Simulation summary

Crystal  Space group  Functional  Remark  Result
K3DyY2O6  C2/m  DFT (r2SCAN)  4f levels left out  energy above hull 0.0 meV/atom; density 4.79 g/cm³
Ca$_4$IrPd  No. 15  DFT (r2SCAN)  -  absorption of a small sphere in water (400 to 700 nm) 29 μm²/μm³; absorption of a small sphere in water (700 to 1350 nm) 7.8 μm²/μm³
Ti$_2$CoP  No. 11  DFT (r2SCAN)  -  volume 13.8 Å³/atom
BaMg$_6$Zn$_6$  No. 71  DFT (r2SCAN)  -  states at the Fermi level 0.32 per eV per atom
RbCo$_2$F$_6$  No. 12  r²SCAN+U  -  electron mass (along b) 3.5 m_e
RbUZrTe$_5$  No. 51  r²SCAN+rVV10  -  volume 34.1 Å³/atom
BaCaInGa  No. 216  DFT (r2SCAN)  -  electrons per atom (filled shells, Ga 4s) 1.7; band centre from the Fermi level (filled shells, Ga 4s) -5.59 eV; electrons per atom (filled shells, Ga 4p) 2.6; band centre from the Fermi level (filled shells, Ga 4p) -1.20 eV
LiPm2IrO6  P21/c  DFT (r2SCAN)  -  hole mass (at 17° from a) 4.9 m_e; hole mass (at 17° from the normal to the ab plane) 17 m_e
Co$_3$Rh$_2$Ga$_8$  No. 65  DFT (r2SCAN)  -  width of hyperbolic range 0.00 eV; mean interband ε2 from 800 to 2500 nm 36
tetragonal AgCuLa2As2O2  P-4m2  DFT (r2SCAN)  -  colour CIELAB (L*) 58; colour CIELAB (a*) -1; colour CIELAB (b*) -7; colour CIELAB (C*) 7
CaCeNb$_2$O$_8$  No. 82  r²SCAN+SOC  -  r2SCAN gap with the coupling 1.76 eV
PuSeBr  Pmmn  hybrid DFT (HSE06)  -  calculated band gap 2.31 eV
C$_{32}$H$_{34}$N$_4$O$_2$  No. 2  r²SCAN+rVV10  -  mean Bader basin volume (C) 10.3 Å³; mean Bader basin volume (H) 6.7 Å³; mean Bader basin volume (O) 17.6 Å³; mean Bader basin volume (N) 11.6 Å³
delafossite silver chromium dioxide  -  r²SCAN+U  -  bulk over shear modulus 3.27; longitudinal sound speed 5.87 km/s; transverse sound speed 2.74 km/s; mean sound speed 3.08 km/s; Debye temperature 401 K; minimum lattice thermal conductivity 1.2 W/(m K)
BaPtBiSb  No. 63  r²SCAN+rVV10  -  field gradient Vzz (Ba) 1.81 ×10²¹ V/m²; field gradient's asymmetry (Ba) 0.33; quadrupole coupling size (Ba) 10.3 MHz; highest NQR line (Ba) 5.25 MHz; field gradient Vzz (Bi) -34.7 ×10²¹ V/m²; field gradient's asymmetry (Bi) 0.10
C$_{15}$H$_9$N  No. 43  r²SCAN+rVV10 shifted to the HSE06 gap  -  refractive index at long wavelengths 2.01; electronic permittivity 4.06; refractive index at 589 nm 2.18; birefringence at long wavelengths 1.021; birefringence at 589 nm 1.341; onset of direct absorption at 1 per μm 3.41 eV
Pd$_3$Ga$_2$S$_2$  No. 166  DFT (r2SCAN)  -  mean Bader basin volume (Pd) 16.8 Å³; mean Bader basin volume (Ga) 15.3 Å³; mean Bader basin volume (S) 19.3 Å³
CaLaY4  C2/m  DFT (r2SCAN)  -  quadrupole coupling size (La) 8.87 MHz; highest NQR line (La) 1.82 MHz
Rb$_2$BeTiSe$_4$  No. 70  hybrid DFT (HSE06)  -  calculated least direct gap 2.60 eV; calculated band gap with spin-orbit coupling 2.59 eV
NiPdTe$_2$  No. 2  DFT (r2SCAN)  -  absorption of a small sphere in water (400 to 700 nm) 28 μm²/μm³; absorption of a small sphere in water (700 to 1350 nm) 5.7 μm²/μm³
ZnNiP$_2$O$_7$  No. 2  r²SCAN+U shifted to the HSE06 gap  -  onset of direct absorption at 1 per μm 5.64 eV; calculated onset above band gap 0.10 eV; onset of direct absorption at 10 per μm 6.90 eV; direct absorption at 589 nm 0.00 per μm; efficiency of an ideal solar cell 0.5 μm thick by direct absorption 0.0 %
C$_{24}$H$_{32}$N$_6$NiO$_{12}$  No. 2  r²SCAN+rVV10  -  volume 8.7 Å³/atom
BaMg(SeO$_4$)$_2$  No. 148  DFT (r2SCAN)  -  electron density of states mass 0.56 m_e; effective density of conduction states at 300 K 1e+19 per cm³; distance to the next conduction band 1.11 eV; hole mass 5.6 m_e; hole density of states mass 9.3 m_e; effective density of valence states at 300 K 7.1e+20 per cm³
BaSrRh2N2  P-4m2  DFT (r2SCAN)  -  colour CIELAB (L*) 66; colour CIELAB (a*) 19; colour CIELAB (b*) -7; colour CIELAB (C*) 20
CuCrHfSe$_4$  No. 74  DFT (r2SCAN)  -  mean Bader basin volume (Cu) 15.3 Å³; mean Bader basin volume (Cr) 11.0 Å³; mean Bader basin volume (Hf) 13.1 Å³; mean Bader basin volume (Se) 28.1 Å³
ZrMnGe2  P4/nmm  DFT (r2SCAN)  -  interband ε2 (0.5 eV) 74; interband ε2 (0.75 eV) 53; interband ε2 (1 eV) 39; interband ε2 (1.25 eV) 32; interband ε2 (1.5 eV) 30; interband ε2 (2 eV) 25
Pt$_2$Zn  No. 139  DFT (r2SCAN)  -  resistivity times mean free path along worst axis 12.1 ×10⁻¹⁶ Ω m²
SrPt$_2$Bi$_4$  No. 136  r²SCAN+rVV10  -  quadrupole coupling size (Bi) 239 MHz; highest NQR line (Bi) 39.6 MHz
C4H7N2O3PZn  P212121  r²SCAN+rVV10  -  mean Bader charge (Zn) 1.37 e; mean Bader charge (C) 0.54 e; mean Bader charge (P) 3.67 e; mean Bader charge (O) -1.52 e; mean Bader charge (N) -1.35 e; mean Bader charge (H) 0.01 e
Sr3Pd4Sn4  C2/m  DFT (r2SCAN)  -  interband ε2 (0.5 eV) 52; interband ε2 (0.75 eV) 36; interband ε2 (1 eV) 30; interband ε2 (1.25 eV) 23; interband ε2 (1.5 eV) 17; interband ε2 (2 eV) 8.3
C$_{16}$H$_{20}$CuN$_{14}$  No. 2  r²SCAN+rVV10  -  field gradient Vzz (Cu) -8.50 ×10²¹ V/m²; field gradient's asymmetry (Cu) 0.07; quadrupole coupling size (Cu) 45.2 MHz; highest NQR line (Cu) 22.6 MHz
CsMgZn$_3$P$_3$  No. 25  DFT (r2SCAN)  -  mean Bader basin volume (Cs) 36.4 Å³; mean Bader basin volume (Mg) 5.9 Å³; mean Bader basin volume (Zn) 14.8 Å³; mean Bader basin volume (P) 30.6 Å³